Relaxed structures from a DFT study of Li on Mg's site in MgZnSe2 (P-4m2)

They can include metastable forms and reference structures, such as a clean host or a free molecule. Learned potentials proposed many of the starting structures, and made any amorphous part.

A periodic cell (LiMg11Se24Zn12, charge -1), relaxed in r2SCAN+rVV10:
48
Lattice="-4.0806 -8.1612 -5.8158 4.0806 -8.1612 5.8158 -8.1612 4.0806 5.8158" pbc="T T T"
Li -4.079 -8.161 -5.815
Zn -2.089 -10.217 -2.935
Zn -6.07 -6.109 -2.946
Zn -2.09 -6.11 -2.932
Se -2.029 -12.253 -1.529
Se -6.128 -8.155 -1.529
Se -2.04 -8.16 -1.533
Se -6.128 -4.079 -1.519
Se -2.039 -4.07 -1.527
Mg 0.003 -12.288 0.022
Mg -4.082 -8.163 -0.015
Mg -0.01 -8.162 -0.003
Mg -8.209 -4.081 -0.032
Mg -4.079 -4.071 -0.004
Mg -0.007 -4.033 0.022
Se 0.004 -14.337 1.487
Se -4.077 -10.204 1.513
Se 0.003 -10.209 1.511
Se -8.172 -6.116 1.521
Se -4.081 -6.122 1.52
Se 0.003 -6.114 1.512
Se -8.169 -2.049 1.523
Se -4.071 -2.036 1.528
Se 0.001 -1.985 1.49
Zn -6.116 -10.252 2.921
Zn -2.033 -10.206 2.9
Zn 2.034 -10.155 2.929
Zn 2.038 -6.168 2.931
Zn -6.13 -6.126 2.903
Zn -2.029 -6.124 2.903
Zn -6.122 -2.027 2.897
Zn -1.987 -2.041 2.882
Se -6.181 -12.241 4.317
Se -6.122 -8.171 4.284
Se -2.033 -8.165 4.295
Se 2.098 -8.164 4.318
Se -6.122 -4.078 4.289
Se -2.041 -4.083 4.295
Se -6.134 0.014 4.285
Mg -4.083 -8.169 5.817
Mg 0.052 -8.165 5.788
Mg -4.081 -4.084 5.826
Mg 0.015 -4.096 5.812
Mg -4.088 0.005 5.809
Se -4.081 -6.131 7.338
Se 0.012 -6.133 7.336
Se -4.082 -2.034 7.333
Zn -2.028 -6.068 8.735

A periodic cell (LiMg11Se24Zn12, charge +1), relaxed in r2SCAN+rVV10:
48
Lattice="-4.0806 -8.1612 -5.8158 4.0806 -8.1612 5.8158 -8.1612 4.0806 5.8158" pbc="T T T"
Zn -6.381 -6.197 -3.002
Se -2.14 -12.002 -1.556
Se -6.138 -8.171 -1.572
Se -6.057 -4.18 -1.627
Se -2.019 -8.173 -1.512
Se -2 -4.161 -1.455
Mg -8.1 -4.12 -0.088
Mg -8.147 -8.159 0.003
Mg -4.114 -8.11 -0.029
Li -11.906 -4.367 0.037
Mg -4.119 -4.13 0.012
Mg 0.08 -4.144 0.131
Se -0.658 -14.519 0.913
Se -8.051 -2.03 1.433
Se -0.027 -10.32 1.523
Se -4.084 -10.146 1.503
Se -8.123 -6.097 1.503
Se -4.036 -2.066 1.493
Se -0.038 -2.08 1.523
Se 0.068 -6.219 1.626
Se -4.05 -6.13 1.553
Zn -10.222 -6.029 2.758
Zn -2.096 -10.259 2.913
Zn -6.096 -10.193 2.912
Zn -6.103 -6.108 2.912
Zn -2.015 -6.131 2.94
Zn -2.015 -2.088 2.916
Zn -6.039 -2.024 2.89
Zn 2.086 -5.887 3.002
Zn -9.618 -2.101 3.195
Se -6.075 -12.176 4.305
Se -1.938 -8.215 4.269
Se -6.079 -8.142 4.301
Se -6.141 -4.059 4.279
Se -2.102 -4.101 4.317
Se -6.134 -0.027 4.319
Se 2.301 -7.528 4.902
Mg -8.23 -8.157 5.628
Mg -3.996 -8.101 5.764
Mg -4.138 -4.021 5.841
Mg -0.062 -4.037 5.827
Mg -0.019 -8.102 5.94
Mg -8.122 -4.143 5.86
Se -4.097 -6.091 7.363
Se -0.267 -6.057 7.368
Se -4.089 -2.004 7.394
Zn -6.119 -6.67 8.395
Zn -2.144 -6.075 8.899

A periodic cell (LiMg11Se24Zn12, net moment 1 μB), relaxed in r2SCAN+rVV10:
48
Lattice="-4.0806 -8.1612 -5.8158 4.0806 -8.1612 5.8158 -8.1612 4.0806 5.8158" pbc="T T T"
Zn -2.058 -10.188 -2.918
Zn -6.111 -6.122 -2.918
Zn -2.061 -6.115 -2.923
Se -2.035 -12.259 -1.541
Se -6.14 -8.157 -1.513
Se -2.031 -8.152 -1.51
Se -6.136 -4.079 -1.525
Se -2.052 -4.059 -1.532
Mg -4.088 -8.165 -0.009
Mg -8.21 -4.078 -0.018
Mg -4.092 -4.072 -0.002
Se -0.002 -14.339 1.542
Se -4.08 -10.208 1.503
Se -0.002 -10.23 1.511
Se -8.166 -6.114 1.536
Se -4.084 -6.121 1.513
Se 0.001 -6.098 1.516
Se -8.166 -2.042 1.532
Se -4.078 -2.034 1.522
Se -0.005 -1.984 1.553
Zn -6.108 -10.256 2.917
Zn -2.052 -10.214 2.89
Zn -6.118 -6.123 2.905
Zn -2.047 -6.122 2.893
Zn -6.117 -2.03 2.902
Zn -2.031 -2.031 2.903
Se -6.171 -12.244 4.316
Se -6.104 -8.175 4.276
Se -2.035 -8.167 4.274
Se 2.084 -8.165 4.304
Se -6.112 -4.078 4.288
Se -2.037 -4.086 4.285
Se -6.118 0.016 4.28
Mg -8.145 -8.22 5.791
Mg -4.073 -8.167 5.816
Mg 0.033 -8.166 5.784
Mg -8.146 -4.083 5.811
Mg -4.077 -4.083 5.816
Mg 0.01 -4.096 5.811
Mg -8.158 0.05 5.789
Mg -4.098 0.006 5.829
Se -4.075 -6.122 7.336
Se 0.009 -6.135 7.328
Se -4.074 -2.042 7.339
Zn -6.121 -6.081 8.712
Zn -2.026 -6.069 8.728
Zn -6.114 -2.087 8.716
Li -4.085 -4.079 11.547

A periodic cell (LiMg11Se24Zn12, charge +2, net moment 1 μB), relaxed in r2SCAN+rVV10:
48
Lattice="-4.0806 -8.1612 -5.8158 4.0806 -8.1612 5.8158 -8.1612 4.0806 5.8158" pbc="T T T"
Zn -6.365 -6.187 -2.998
Se -2.183 -12.043 -1.586
Se -6.134 -8.162 -1.577
Se -6.057 -4.172 -1.624
Se -2.016 -8.173 -1.507
Se -1.998 -4.161 -1.445
Mg -8.085 -4.097 -0.084
Mg -8.144 -8.161 -0.012
Mg -4.114 -8.094 -0.034
Mg -4.117 -4.125 0.014
Li -11.768 -4.366 0.145
Mg 0.081 -4.183 0.122
Se -0.627 -14.495 0.921
Se -8.056 -2.02 1.429
Se -0.031 -10.336 1.519
Se -4.061 -10.129 1.499
Se -8.123 -6.098 1.49
Se -4.033 -2.064 1.502
Se 0.081 -6.241 1.638
Se -4.045 -6.124 1.557
Se -0.037 -2.131 1.58
Zn -10.164 -6.012 2.787
Zn -2.082 -10.251 2.92
Zn -6.076 -10.18 2.877
Zn -6.093 -6.101 2.903
Zn -2.007 -6.142 2.939
Zn -6.047 -2.039 2.885
Zn -2.043 -2.089 2.955
Zn -9.61 -2.096 3.201
Se -6.057 -12.191 4.251
Se -1.93 -8.215 4.278
Se -6.085 -8.149 4.278
Se -6.153 -4.065 4.271
Se -2.123 -4.115 4.316
Se -6.132 -0.036 4.313
Se 2.361 -7.566 4.943
Mg -8.234 -8.139 5.602
Mg -4 -8.093 5.754
Mg -4.158 -4.022 5.837
Mg -0.097 -4.017 5.833
Mg -0.005 -8.105 5.94
Mg -8.12 -4.158 5.868
Se -4.116 -6.088 7.354
Se -0.255 -6.044 7.367
Se -4.076 -2.007 7.39
Zn -6.128 -6.68 8.401
Zn -6.053 -1.876 8.811
Zn -2.176 -6.123 8.861

A periodic cell (LiMg23Se48Zn24, charge -1), relaxed in r2SCAN+rVV10:
96
Lattice="0 8.1612 11.6317 8.1612 -12.2419 0 8.1612 12.2419 0" pbc="T T T"
Mg 8.16 -8.212 0.024
Mg 4.066 -4.071 -0.001
Mg 8.159 -4.085 0.001
Mg 12.251 -4.072 0.001
Mg 4.067 4.071 0
Mg 8.159 4.085 -0.001
Mg 8.159 8.213 0.025
Li 8.161 12.243 0.005
Se 8.162 -10.249 1.502
Se 8.161 -6.128 1.52
Se 4.068 -2.035 1.527
Se 8.161 -2.041 1.527
Se 12.253 -2.036 1.528
Se 4.07 2.034 1.526
Se 8.161 2.04 1.525
Se 12.252 2.035 1.526
Se 4.08 6.12 1.523
Se 8.161 6.127 1.519
Se 12.241 6.121 1.52
Se 8.162 10.25 1.502
Zn 6.121 -6.125 2.907
Zn 10.2 -6.127 2.909
Zn 6.106 -2.041 2.898
Zn 10.216 -2.042 2.898
Zn 1.988 2.039 2.883
Zn 6.107 2.039 2.895
Zn 10.216 2.04 2.895
Zn 14.336 2.04 2.881
Zn 6.122 6.126 2.907
Zn 10.2 6.126 2.906
Zn 6.175 10.2 2.883
Zn 10.147 10.199 2.884
Se 6.121 -4.081 4.288
Se 10.199 -4.082 4.289
Se 2.04 -0.001 4.29
Se 6.122 0.001 4.287
Se 10.198 0.001 4.286
Se 14.281 -0.001 4.29
Se 2.041 4.079 4.294
Se 6.121 4.079 4.288
Se 10.199 4.08 4.288
Se 14.28 4.08 4.292
Se 6.118 8.158 4.294
Se 10.203 8.158 4.295
Mg 8.159 -8.154 5.818
Mg 8.159 -4.083 5.826
Mg 4.072 -0.003 5.811
Mg 8.159 -0.008 5.82
Mg 12.247 -0.002 5.809
Mg 4.077 4.082 5.816
Mg 8.16 4.084 5.816
Mg 12.242 4.083 5.815
Mg 4.08 8.16 5.818
Mg 8.16 8.159 5.813
Mg 12.239 8.16 5.818
Mg 8.159 12.24 5.808
Se 8.16 -6.123 7.342
Se 8.161 -2.04 7.342
Se 4.082 2.039 7.341
Se 8.161 2.043 7.342
Se 12.24 2.039 7.34
Se 4.079 6.119 7.34
Se 8.161 6.122 7.347
Se 12.243 6.119 7.34
Se 4.079 10.203 7.336
Se 8.161 10.199 7.344
Se 12.244 10.202 7.338
Se 8.16 14.279 7.343
Zn 10.203 -2.095 8.749
Zn 6.12 2.029 8.732
Zn 10.203 2.029 8.732
Zn 6.112 6.126 8.724
Zn 10.21 6.126 8.725
Zn 6.113 10.197 8.72
Zn 10.209 10.196 8.721
Zn 6.119 14.293 8.731
Zn 10.201 14.294 8.731
Zn 6.12 -2.096 8.751
Zn 2.038 6.176 8.75
Zn 14.284 6.174 8.752
Se 6.127 -0.01 10.103
Se 10.194 -0.009 10.102
Se 2.032 4.09 10.103
Se 6.117 4.08 10.108
Se 10.203 4.08 10.107
Se 14.286 4.088 10.104
Se 1.989 8.162 10.131
Se 6.113 8.162 10.114
Se 10.209 8.162 10.115
Se 14.333 8.16 10.132
Se 6.116 12.241 10.106
Se 10.203 12.241 10.106
Mg 4.026 8.161 11.607
Mg 8.16 8.16 11.628
Mg 12.294 8.16 11.607
Mg 12.251 12.232 11.63

A periodic cell (LiMg23Se48Zn24, charge +1), relaxed in r2SCAN+rVV10 with forces of up to 0.14 eV/Å left:
96
Lattice="0 8.1612 11.6317 8.1612 -12.2419 0 8.1612 12.2419 0" pbc="T T T"
Mg 8.15 -4.097 0.004
Mg 12.217 -4.044 0.021
Li 0.377 -0.306 0.037
Mg 8.137 4.074 0.013
Mg 12.162 4.148 0.002
Mg 12.218 0.089 0.144
Mg 8.219 8.16 0.057
Se 7.523 -10.427 0.939
Se 8.163 -6.172 1.509
Se 8.174 -2.053 1.527
Se 4.092 -2.027 1.536
Se 4.114 2.031 1.461
Se 8.107 2.019 1.519
Se 4.103 6.148 1.528
Se 8.185 6.097 1.547
Se 12.233 6.162 1.539
Se 12.256 -2.019 1.558
Se 11.982 2.146 1.571
Se 8.187 10.155 1.589
Zn 14.027 2.01 2.844
Zn 6.115 -6.127 2.885
Zn 10.214 -6.058 2.851
Zn 6.131 -2.034 2.899
Zn 10.197 -2.028 2.923
Zn 6.124 2.027 2.922
Zn 6.149 6.131 2.919
Zn 10.214 6.13 2.939
Zn 10.213 10.123 2.902
Zn 6.16 10.184 2.924
Zn 10.032 2.062 3.014
Zn 2.515 1.985 3.203
Se 14.294 4.038 4.222
Se 2.016 4.089 4.22
Se 6.146 -4.091 4.271
Se 10.193 -4.079 4.303
Se 6.094 -0.008 4.304
Se 10.161 -0.003 4.326
Se 14.269 0.027 4.258
Se 6.106 4.077 4.279
Se 10.167 4.11 4.341
Se 6.13 8.151 4.312
Se 10.199 12.192 4.327
Se 10.252 8.145 4.353
Mg 8.149 -4.047 5.822
Mg 8.126 -0.003 5.848
Mg 12.236 0.024 5.798
Mg 16.319 4.046 5.769
Mg 4.064 4.125 5.784
Mg 8.126 4.122 5.836
Mg 12.247 4.067 5.776
Mg 4.088 8.185 5.811
Mg 8.174 8.188 5.82
Mg 12.311 8.175 5.838
Mg 8.118 12.28 5.821
Mg 4.092 -0.052 5.888
Se 8.222 -6.134 7.308
Se 4.028 2.079 7.282
Se 8.145 2.071 7.326
Se 12.236 2.054 7.336
Se 4.126 6.137 7.311
Se 4.107 10.234 7.314
Se 8.18 10.233 7.334
Se 8.125 14.303 7.349
Se 8.15 -2.036 7.394
Se 12.278 6.109 7.363
Se 8.195 6.158 7.352
Se 12.306 10.161 7.445
Zn 14.347 5.582 8.415
Zn 6.072 2.226 8.638
Zn 10.245 -2.052 8.712
Zn 10.183 2.042 8.703
Zn 2.135 6.134 8.744
Zn 6.154 6.193 8.714
Zn 6.13 10.215 8.703
Zn 10.2 10.212 8.743
Zn 6.092 14.219 8.735
Zn 10.186 14.305 8.711
Zn 6.17 -1.79 8.822
Zn 10.197 6.096 8.763
Se 2.11 8.164 10.048
Se 10.182 0.004 10.087
Se 6.008 0.269 10.074
Se 2.052 4.085 10.101
Se 10.199 4.061 10.118
Se 6.123 4.174 10.103
Se 6.183 8.202 10.104
Se 10.29 8.155 10.11
Se 6.093 12.222 10.125
Se 10.15 12.266 10.087
Se 6.142 16.251 10.165
Se 14.557 8.829 10.747
Mg 8.073 0.051 11.488
Mg 4.089 4.107 11.628
Mg 4.107 8.121 11.573
Mg 8.221 8.141 11.627
Mg 4.038 12.29 11.625

A periodic cell (LiMg11Se24Zn12, charge +1), relaxed in r2SCAN+rVV10:
48
Lattice="-4.0806 -8.1612 -5.8158 4.0806 -8.1612 5.8158 -8.1612 4.0806 5.8158" pbc="T T T"
Se -4.08 -6.938 -4.076
Zn -2.019 -10.008 -2.778
Zn -6.188 -6.251 -2.793
Se -2.155 -4.122 -1.674
Se -2.147 -12.208 -1.646
Se -6.067 -4.128 -1.57
Se -6.265 -8.132 -1.268
Se -1.937 -8.125 -1.255
Mg -4.076 -12.25 0.019
Mg -8.132 -4.102 -0.049
Mg -4.079 -4.076 0.014
Mg -4.107 -8.136 0.079
Se -0.002 -10.316 1.516
Se -4.064 -10.215 1.508
Se -0.022 -6.001 1.534
Se -8.148 -2.079 1.519
Se -4.054 -2.025 1.523
Se -4.108 -6.081 1.556
Se -8.209 -6.048 1.602
Se -0.037 -1.221 1.766
Zn -6.091 -10.28 2.883
Zn -2.058 -10.225 2.895
Zn -6.133 -6.097 2.935
Zn -2.076 -6.097 2.914
Zn -6.097 -2.051 2.891
Zn -10.12 -2.211 2.968
Zn -2.14 -1.876 3.049
Se -6.068 -8.203 4.243
Se 1.973 -8.198 4.195
Se -1.984 -4.018 4.243
Se -6.085 0.038 4.234
Se -6.056 -12.269 4.254
Se -2.052 -8.168 4.253
Se -6.108 -4.062 4.323
Mg -8.197 -7.9 5.47
Mg -8.217 -0.29 5.451
Mg -4.062 -8.189 5.819
Mg 0.004 -8.19 5.755
Mg -4.023 -4.066 5.774
Mg -8.022 -4.074 5.991
Mg -4.248 0.027 5.995
Se 0.076 -6.166 7.29
Se -4.022 -6.122 7.279
Se -4.076 -2.079 7.358
Zn -6.064 -6.104 8.626
Zn -1.972 -6.063 8.65
Zn -6.116 -2.092 8.688
Li -4.093 -4.105 11.138

A periodic cell (LiMg11Se24Zn12, charge +1), relaxed in HSE06 with forces of up to 0.19 eV/Å left:
48
Lattice="-4.0806 -8.1612 -5.8158 4.0806 -8.1612 5.8158 -8.1612 4.0806 5.8158" pbc="T T T"
Zn -6.381 -6.199 -3.002
Se -6.138 -8.168 -1.564
Se -6.058 -4.18 -1.621
Se -2.14 -12.014 -1.543
Se -2.022 -8.181 -1.499
Se -2.002 -4.155 -1.443
Mg -8.1 -4.121 -0.087
Mg -8.146 -8.16 0.005
Mg -4.117 -8.111 -0.023
Li -11.911 -4.368 0.03
Mg -4.124 -4.128 0.017
Mg 0.084 -4.146 0.133
Se -0.676 -14.523 0.886
Se -8.05 -2.029 1.424
Se -0.034 -10.317 1.51
Se -4.08 -10.147 1.497
Se -8.122 -6.099 1.493
Se -4.054 -6.129 1.549
Se -4.036 -2.063 1.487
Se -0.037 -2.077 1.514
Se 0.066 -6.222 1.618
Zn -10.219 -6.037 2.762
Zn -2.096 -10.255 2.917
Zn -6.095 -10.195 2.912
Zn -6.108 -6.114 2.914
Zn -2.016 -6.132 2.941
Zn -2.014 -2.087 2.917
Zn -6.038 -2.027 2.891
Zn 2.086 -5.894 2.997
Zn -9.617 -2.101 3.2
Se -6.077 -12.175 4.314
Se -1.941 -8.21 4.282
Se -6.081 -8.146 4.31
Se -6.137 -4.064 4.284
Se -2.102 -4.102 4.324
Se -6.131 -0.024 4.322
Se 2.302 -7.507 4.928
Mg -8.231 -8.16 5.629
Mg -3.999 -8.098 5.765
Mg -4.136 -4.017 5.84
Mg -0.065 -4.035 5.827
Mg -0.017 -8.101 5.94
Mg -8.118 -4.141 5.857
Se -0.255 -6.056 7.348
Se -4.087 -6.086 7.353
Se -4.087 -2.005 7.388
Zn -6.119 -6.668 8.391
Zn -2.132 -6.072 8.89

A periodic cell (LiMg11Se24Zn12, net moment 1 μB), relaxed in HSE06:
48
Lattice="-4.0806 -8.1612 -5.8158 4.0806 -8.1612 5.8158 -8.1612 4.0806 5.8158" pbc="T T T"
Zn -6.128 -6.125 -2.912
Se -2.043 -12.263 -1.539
Se -6.133 -8.157 -1.51
Se -2.037 -8.155 -1.505
Se -6.128 -4.081 -1.524
Se -2.056 -4.059 -1.533
Mg -4.09 -8.163 0.004
Mg -8.203 -4.079 -0.026
Mg -4.094 -4.073 0.001
Se -4.08 -10.209 1.506
Se -0.001 -10.241 1.506
Se -8.161 -6.112 1.521
Se -4.086 -6.117 1.515
Se 0 -6.081 1.509
Se -8.159 -2.044 1.518
Se -4.085 -2.033 1.516
Se -0.002 -14.353 1.551
Se -0.003 -1.978 1.56
Zn -6.112 -10.257 2.92
Zn -2.05 -10.212 2.895
Zn -10.199 -6.108 2.902
Zn -6.123 -6.127 2.91
Zn -2.047 -6.127 2.897
Zn -10.202 -2.039 2.897
Zn -6.122 -2.03 2.907
Zn -2.049 -2.028 2.91
Se -6.16 -12.244 4.319
Se -6.105 -8.179 4.281
Se -2.035 -8.168 4.28
Se 2.075 -8.165 4.308
Se -6.113 -4.079 4.292
Se -2.034 -4.086 4.283
Se -6.117 0.018 4.284
Mg -8.145 -8.226 5.782
Mg -4.072 -8.163 5.814
Mg 0.028 -8.164 5.784
Mg -8.147 -4.082 5.812
Mg -4.074 -4.08 5.816
Mg 0.004 -4.093 5.816
Mg -4.095 0.004 5.825
Mg -8.158 0.061 5.778
Se -4.072 -6.122 7.327
Se 0.002 -6.133 7.322
Se -4.073 -2.041 7.33
Zn -6.116 -6.078 8.71
Zn -2.029 -6.068 8.731
Zn -6.112 -2.09 8.713
Li -4.082 -4.079 11.531

A periodic cell (LiMg11Se24Zn12, charge -1), relaxed in HSE06:
48
Lattice="-4.0806 -8.1612 -5.8158 4.0806 -8.1612 5.8158 -8.1612 4.0806 5.8158" pbc="T T T"
Zn -2.09 -10.218 -2.933
Zn -6.071 -6.11 -2.944
Zn -2.09 -6.111 -2.93
Se -2.028 -12.254 -1.524
Se -6.128 -8.156 -1.523
Se -2.039 -8.161 -1.528
Se -6.127 -4.08 -1.514
Se -2.038 -4.071 -1.522
Mg 0.003 -12.287 0.02
Mg -4.081 -8.163 -0.016
Mg -0.009 -8.161 -0.004
Li -12.24 -4.08 -0.001
Mg -8.209 -4.081 -0.033
Mg -4.078 -4.07 -0.005
Mg -0.007 -4.032 0.021
Se 0.004 -14.337 1.482
Se -4.078 -10.203 1.507
Se 0.002 -10.208 1.506
Se -8.173 -6.115 1.515
Se -4.082 -6.121 1.515
Se 0.002 -6.113 1.506
Se -8.17 -2.048 1.518
Se -4.072 -2.035 1.523
Se 0 -1.984 1.485
Zn -6.117 -10.253 2.923
Zn -2.034 -10.207 2.902
Zn 2.033 -10.156 2.93
Zn 2.037 -6.169 2.933
Zn -6.131 -6.127 2.905
Zn -2.029 -6.125 2.905
Zn -6.122 -2.027 2.899
Zn -1.988 -2.042 2.884
Se -6.18 -12.242 4.322
Se -6.121 -8.172 4.289
Se -2.033 -8.166 4.3
Se 2.099 -8.164 4.323
Se -6.121 -4.079 4.294
Se -2.04 -4.084 4.301
Se -6.133 0.013 4.29
Mg -4.083 -8.168 5.815
Mg 0.052 -8.165 5.787
Mg -4.08 -4.084 5.824
Mg 0.015 -4.095 5.811
Mg -4.088 0.005 5.808
Se -4.082 -6.13 7.332
Se 0.011 -6.132 7.331
Se -4.083 -2.034 7.328
Zn -2.029 -6.069 8.737

A periodic cell (LiMg11Se24Zn12, net moment 1 μB), relaxed in HSE06:
48
Lattice="-4.0806 -8.1612 -5.8158 4.0806 -8.1612 5.8158 -8.1612 4.0806 5.8158" pbc="T T T"
Zn -2.066 -10.197 -2.937
Zn -6.196 -6.135 -2.865
Se -2.062 -12.261 -1.566
Se -6.139 -8.168 -1.503
Se -2.028 -8.174 -1.501
Se -6.122 -4.074 -1.514
Se -2.038 -4.05 -1.508
Mg -4.087 -8.153 0
Mg -8.203 -4.085 -0.015
Mg -4.083 -4.073 0.015
Mg 0.009 -3.985 0.032
Se 0.004 -10.284 1.512
Se -4.072 -10.206 1.489
Se -8.166 -6.115 1.521
Se -4.081 -6.119 1.517
Se -0.009 -6.1 1.489
Se -8.149 -2.045 1.519
Se -4.082 -2.032 1.525
Se -0.009 -1.896 1.523
Se 0.008 -14.204 1.648
Zn -6.109 -10.253 2.891
Zn -2.053 -10.208 2.888
Zn -6.123 -6.117 2.899
Zn -2.033 -6.126 2.898
Zn -6.114 -2.027 2.921
Zn -2.023 -2.037 2.893
Zn -10.121 -2.044 2.969
Se -6.147 -12.224 4.308
Se -6.092 -8.18 4.259
Se -2.037 -8.173 4.28
Se 2.057 -8.156 4.293
Se -6.119 -4.083 4.297
Se -2.033 -4.084 4.28
Se -6.134 0.023 4.297
Mg -8.158 -8.199 5.701
Mg -4.074 -8.163 5.813
Mg 0.027 -8.173 5.787
Mg -8.146 -4.104 5.83
Mg -4.07 -4.084 5.809
Mg 0.005 -4.094 5.804
Mg -4.104 -0.001 5.828
Se -4.072 -6.123 7.324
Se -0.007 -6.134 7.319
Se -4.08 -2.047 7.323
Zn -6.104 -6.081 8.722
Zn -2.039 -6.072 8.739
Zn -6.131 -2.094 8.699
Li -4.087 -4.153 11.466

A periodic cell (LiMg11Se24Zn12, charge +2, net moment 1 μB), relaxed in HSE06 with forces of up to 0.10 eV/Å left:
48
Lattice="-4.0806 -8.1612 -5.8158 4.0806 -8.1612 5.8158 -8.1612 4.0806 5.8158" pbc="T T T"
Zn -6.381 -6.166 -3.002
Se -2.294 -12.037 -1.706
Se -6.128 -8.15 -1.576
Se -6.036 -4.168 -1.626
Se -2.026 -8.124 -1.477
Se -1.992 -4.112 -1.437
Mg -8.092 -4.092 -0.13
Mg -4.138 -8.13 0.004
Mg -4.115 -4.135 0.017
Li -11.781 -4.337 0.273
Se -0.677 -14.434 0.853
Se -8.042 -6.092 1.444
Se -8.052 -2.032 1.418
Se -0.059 -10.338 1.466
Se -4.086 -10.154 1.523
Se -4.024 -6.134 1.538
Se -4.016 -2.058 1.474
Se 0.061 -6.252 1.612
Se 0.038 -2.257 1.743
Zn -9.968 -5.898 2.821
Zn -6.095 -10.224 2.946
Zn -2.082 -10.248 2.917
Zn -2.017 -6.167 2.947
Zn -6.048 -6.113 2.914
Zn -6.034 -2.029 2.873
Zn -2.117 -2.098 3.011
Zn -9.606 -2.05 3.195
Se -1.935 -8.221 4.289
Se -6.098 -8.146 4.287
Se -6.147 -4.06 4.259
Se -2.134 -4.136 4.335
Se -6.118 -0.026 4.303
Se -6.129 -12.2 4.361
Se 2.37 -7.583 4.948
Mg -8.285 -8.091 5.514
Mg -4.012 -8.105 5.755
Mg -4.171 -4.045 5.838
Mg -4.068 -0.021 5.803
Mg -0.003 -8.085 5.932
Mg -8.102 -4.15 5.851
Mg -0.128 -4.022 5.861
Mg -8.057 -0.139 5.897
Se -4.094 -6.102 7.344
Se -0.258 -6.054 7.355
Se -4.062 -2.025 7.376
Zn -6.136 -6.681 8.344
Zn -6.054 -1.935 8.748
Zn -2.147 -6.064 8.882

A periodic cell (LiMg11Se24Zn12, charge +1), relaxed in DD-RSH-CAM with forces of up to 0.19 eV/Å left:
48
Lattice="-4.0806 -8.1612 -5.8158 4.0806 -8.1612 5.8158 -8.1612 4.0806 5.8158" pbc="T T T"
Zn -6.375 -6.199 -2.999
Se -6.056 -4.178 -1.605
Se -2.145 -12.017 -1.532
Se -6.137 -8.169 -1.547
Se -2.022 -8.184 -1.479
Se -2.002 -4.148 -1.429
Mg -8.097 -4.118 -0.085
Mg -8.146 -8.16 0.004
Mg -4.117 -8.111 -0.022
Li -11.907 -4.372 0.03
Mg -4.121 -4.129 0.015
Mg 0.081 -4.146 0.132
Se -0.667 -14.526 0.872
Se -8.056 -2.027 1.411
Se -0.036 -10.319 1.497
Se -4.081 -10.145 1.483
Se -8.121 -6.1 1.478
Se -4.055 -6.129 1.534
Se -4.034 -2.063 1.468
Se -0.037 -2.08 1.5
Se 0.063 -6.224 1.6
Zn -10.218 -6.035 2.763
Zn -2.096 -10.254 2.916
Zn -6.095 -10.193 2.913
Zn -6.108 -6.115 2.915
Zn -2.017 -6.131 2.94
Zn -2.015 -2.087 2.917
Zn -6.037 -2.028 2.887
Zn 2.085 -5.9 2.993
Zn -9.632 -2.101 3.195
Se -6.072 -12.174 4.329
Se -1.938 -8.209 4.294
Se -6.082 -8.146 4.329
Se -6.14 -4.063 4.299
Se -2.104 -4.101 4.338
Se -6.132 -0.027 4.336
Se 2.304 -7.516 4.942
Mg -8.235 -8.159 5.627
Mg -3.995 -8.099 5.764
Mg -4.137 -4.017 5.839
Mg -0.067 -4.033 5.827
Mg -0.017 -8.1 5.941
Mg -8.119 -4.146 5.859
Se -4.085 -6.085 7.334
Se -0.253 -6.054 7.337
Se -4.086 -2.006 7.372
Zn -6.117 -6.647 8.405
Zn -2.134 -6.072 8.889

A periodic cell (LiMg11Se24Zn12, net moment 1 μB), relaxed in DD-RSH-CAM with forces of up to 0.12 eV/Å left:
48
Lattice="-4.0806 -8.1612 -5.8158 4.0806 -8.1612 5.8158 -8.1612 4.0806 5.8158" pbc="T T T"
Zn -6.138 -6.126 -2.907
Se -2.048 -12.263 -1.525
Se -6.131 -8.156 -1.492
Se -2.038 -8.155 -1.486
Se -6.126 -4.081 -1.51
Se -2.06 -4.058 -1.52
Mg -4.09 -8.163 0.007
Mg -8.199 -4.079 -0.027
Mg -4.095 -4.074 0.002
Se -0.002 -14.358 1.542
Se -4.08 -10.21 1.493
Se -0.001 -10.246 1.488
Se -8.157 -6.112 1.503
Se -4.086 -6.117 1.501
Se 0 -6.075 1.492
Se -8.156 -2.044 1.5
Se -4.089 -2.033 1.499
Se -0.003 -1.976 1.553
Zn -6.113 -10.256 2.919
Zn -2.049 -10.21 2.895
Zn -10.187 -6.104 2.909
Zn -6.123 -6.126 2.91
Zn -2.047 -6.128 2.898
Zn -10.192 -2.042 2.902
Zn -6.123 -2.031 2.908
Zn -2.061 -2.025 2.917
Se -6.155 -12.244 4.333
Se -6.104 -8.179 4.296
Se -2.036 -8.168 4.296
Se 2.07 -8.166 4.324
Se -6.113 -4.079 4.308
Se -2.032 -4.086 4.296
Se -6.115 0.019 4.298
Mg -8.146 -8.227 5.775
Mg -4.071 -8.163 5.813
Mg 0.026 -8.164 5.784
Mg -8.147 -4.081 5.814
Mg -4.072 -4.08 5.815
Mg 0.003 -4.092 5.816
Mg -4.093 0.003 5.825
Mg -8.159 0.061 5.77
Se -4.071 -6.121 7.309
Se -0.001 -6.133 7.306
Se -4.073 -2.041 7.314
Zn -6.115 -6.077 8.71
Zn -2.031 -6.069 8.73
Zn -6.111 -2.091 8.713
Li -4.081 -4.079 11.522
